DFT results

crystal, system, functional, remark, upper cutoff frequency for 50% of the cumulative phonon thermal conductivity [THz], phonon mean free path at 50% cumulative thermal conductivity [nm]
3C-SiC, "chromium dopant on a carbon site, charge state +2, 2 unpaired electrons, off-site Cr resembling a vacancy-interstitial pair, free-carrier scattering neglected, defect concentration 1 × 10²⁰ cm⁻³, 300 K, RTA", r2SCAN + T-matrix and Boltzmann transport, "this method missed its lab check on dopants that give free carriers; the defect's scattering is probably a little low; leaves out scattering by the defect's spin or reorientation; may not be converged in the phonon mesh; rough, as a distortion around the defect is nearly unstable; the force constants are rough", 1.7, 2700